Simulation summary

1. Pt2P [Fm-3m]: r²SCAN (remark: without LO-TO splitting) top optical phonon 232 cm⁻¹
2. AuBSe2 [P3m1], -4.5% biaxial strain in the (0001) plane: PBE+D3(BJ) theoretical band gap 0.00 eV
3. orthorhombic HfZrW₂Mo₂ [Imm2]: SCAN theoretical band gap 0.00 eV
4. chromatite (CaCrO₄), ε_biax = +1.5% in the (001) plane, all other strains zero: PET-OMat-S (machine-learned potential) energy relative to the unstrained cell 2.609 meV/atom, mean in-plane stress, positive in tension 1.853 GPa
5. hexagonal La₂PtZnGe₂ [P6̄m2]: PET-OMAD-S (machine-learned potential) volume 22.5 Å³ per atom
6. VSSe, free-standing 2D crystal: PET-OMat-S (machine-learned potential) lowest optical phonon at the zone centre (negative if imaginary) 154.8 cm⁻¹
7. orthorhombic Ta₃NbSe₁₆I₂ [F222], uniaxial strain ε = +1% along [001]: GGA-PBEsol volume 26.0 Å³ per atom
8. monoclinic LuGaO₃ [Cm]: GGA-PBEsol (remark: without LO-TO splitting) top optical phonon 785 cm⁻¹